| Formula | Space group | System | Theory | Remark | Result |
|---|---|---|---|---|---|
| bixbyite In2O3 | - | point defect Hg_In, in its lowest form at each charge | HSE06 | the supercell may bias an open shell's anisotropy; not checked against measurements | (0/-1) charge transition level above the VBM at -1.5% hydrostatic volume change 1.599 eV; (0/-1) charge transition level above the VBM at +1.5% hydrostatic volume change 1.520 eV; thermodynamic transition level 0/-1 above the valence band edge for -2% biaxial strain on (001), in the most stable defect orientation 1.575 eV; thermodynamic transition level 0/-1 above the valence band edge for +2% biaxial strain on (001), in the most stable defect orientation 1.493 eV; defect level E(0/-1) − Ev in the most stable orientation, uniaxially stressed along [110] to -1% strain 1.578 eV; defect level E(0/-1) − Ev in the most stable orientation, uniaxially stressed along [110] to +1% strain 1.562 eV |
| beta-N4Si3 | P63/m | point defect P_N, on the N site with 3 Si neighbours at a mean 1.74 Å, net spin 1 μB at charge +1 and 0 μB at charge 0, in a metastable form at charge +1 | HISS | one charge is never the lowest (negative U); one vibration describes it poorly; such values missed their lab check | Huang–Rhys factor in charge state +1, starting from the geometry of charge state 0 38; effective phonon energy ħΩ in charge state +1, along the +1/0 configuration coordinate 26 meV; Huang–Rhys factor in charge state 0, starting from the geometry of charge state +1 36; effective phonon energy ħΩ in charge state 0, along the +1/0 configuration coordinate 25 meV; emission bandwidth at 0 K for electron capture by a center of charge +1 0.47 eV |
| hydroxylated ZrO2(-111) in the monoclinic phase, with 4.5 bridging OH/nm² | - | reaction O-H* + Hf(NMe2)4 → O-Hf(NMe2)3* + HNMe2 (Hf(NMe2)4 = tetrakis(dimethylamido)hafnium) at a full inhibitor layer of trimethoxy(propyl)silane (bound by Si(nPr)(OMe)3 + H* → SiC5H13O2* + CH4O; 2.3 per nm²), 1.33 nm² cell | rev-vdW-DF2//r2SCAN+rVV10 | not checked against measurements; from a constrained structure, not a true saddle | saddle-point energy relative to the isolated reactants 3.45 eV; activation barrier relative to the adsorbed state 3.98 eV; change in transition-state energy due to the inhibitor (inhibited − uninhibited, most favorable site on each) 5.34 eV |
| In-Ga-Zn oxide (amorphous, 10:1:1 metal atomic ratio) | - | O atom (bonded to 2 In and 2 Zn; 3.49 Å from the defect) at an O vacancy holding one H (charge +1; as H on metal; the missing O was bonded to 3 In and 1 Zn; nearest metals In at 2.1 Å, In at 2.2 Å, Zn at 2.4 Å, In at 2.8 Å and In at 3.4 Å) | r2SCAN | not checked against measurements; a learned potential made the glass; without the cell's charged background, about 0.2 eV higher per unit of positive charge; with the core hole its sign may differ | O 1s BE shift (initial state only) vs. mean O BE of the defect-free film -0.14 eV; defect-induced initial-state shift in the O 1s binding energy of the same atom -0.13 eV |